{"formula": "Sc2B2N", "sg": "R-3m", "xc": "r2SCAN", "volumetric mass density [g/cm³]": 3.94, "energy relative to competing phases [meV atom⁻¹]": 21, "cohesive energy [eV per atom]": 6.44, "DOS(E_F) [per eV per atom]": 0.20}
{"formula": "tetragonal CaRu2Si2", "sg": "I4/mmm, no. 139", "xc": "r2SCAN", "volumetric mass density [g/cm³]": 5.88, "energy relative to competing phases [meV atom⁻¹]": -90, "cohesive energy [eV per atom]": 5.59, "DOS(E_F) [per eV per atom]": 0.29}
{"formula": "monoclinic BaMg2S3", "sg": "Cc, no. 9", "xc": "r2SCAN", "volumetric mass density [g/cm³]": 3.05, "energy relative to competing phases [meV atom⁻¹]": 98, "cohesive energy [eV per atom]": 4.22}
{"formula": "hexagonal KAs4O6(N3)", "sg": "P6/mmm, no. 191", "xc": "r²SCAN+rVV10", "volumetric mass density [g/cm³]": 3.62, "energy relative to competing phases [meV atom⁻¹]": 93, "cohesive energy [eV per atom]": 4.21}
{"formula": "tetragonal NdPt2O4", "sg": "P4_2/mmc, no. 131", "xc": "r²SCAN+rVV10", "volumetric mass density [g/cm³]": 10.40, "energy relative to competing phases [meV atom⁻¹]": 83, "DOS(E_F) [per eV per atom]": 0.34}
{"formula": "Rh4Be7", "sg": "P-6m2", "xc": "r2SCAN", "volumetric mass density [g/cm³]": 7.02, "cohesive energy [eV per atom]": 4.88, "DOS(E_F) [per eV per atom]": 0.179}
{"formula": "cubic Sr6Mg2(CO4)(BO3)4", "sg": "Fd-3, no. 203", "xc": "r2SCAN", "volumetric mass density [g/cm³]": 3.92, "energy relative to competing phases [meV atom⁻¹]": 119, "cohesive energy [eV per atom]": 6.02}
{"formula": "rhombohedral KNaV2O6", "sg": "R-3, no. 148", "xc": "r2SCAN", "volumetric mass density [g/cm³]": 3.47, "energy relative to competing phases [meV atom⁻¹]": 99, "cohesive energy [eV per atom]": 5.27}
{"formula": "tetragonal Zr2PdSb3", "sg": "P-4m2, no. 115", "xc": "r2SCAN", "volumetric mass density [g/cm³]": 8.04, "energy relative to competing phases [meV atom⁻¹]": 87, "cohesive energy [eV per atom]": 4.52, "DOS(E_F) [per eV per atom]": 0.45}
{"formula": "cubic MoReO6", "sg": "Fm-3m, no. 225", "xc": "r2SCAN", "volumetric mass density [g/cm³]": 5.87, "energy relative to competing phases [meV atom⁻¹]": 24, "cohesive energy [eV per atom]": 5.67, "DOS(E_F) [per eV per atom]": 0.16}
{"formula": "tetragonal SrRuB", "sg": "P4/nmm, no. 129", "xc": "r²SCAN+rVV10", "volumetric mass density [g/cm³]": 4.69, "energy relative to competing phases [meV atom⁻¹]": 4, "cohesive energy [eV per atom]": 5.29, "DOS(E_F) [per eV per atom]": 0.58}
{"formula": "Pb2OF2", "sg": "Cmme", "xc": "r2SCAN", "volumetric mass density [g/cm³]": 7.89, "cohesive energy [eV per atom]": 4.04, "observed": "Pb2OF2 (P42/nmc): density 8.16 g/cm³ (single crystal, measured density)"}